We ran PBEsol + Landauer transport on the B-doped Σ17(530)[001] symmetric tilt grain boundary in bcc Mo (interstitial, 1.15 solute atoms per nm²) (remark: the same calculation in r2SCAN missed its lab check on pure metals' clean boundaries; may not be converged) and found that its increase in resistance-area product over the clean boundary is -0.040 fΩ m², its RA is 0.771 fΩ m², its ⟨R⟩, average electron reflection probability is 48.8 % and its areal Landauer conductance is 0.6331 ×10¹⁵ S/m².